Computed values

crystal, case, functional, remark, adsorption energy (negative if bound) [eV]
EtSH adsorbed on β-Si3N4(0001) with 6.0 NH2 and 6.0 NH per nm², "coverage 0.67 per nm², intact", RPBE-D3//r²SCAN+rVV10, not checked against measurements, -0.43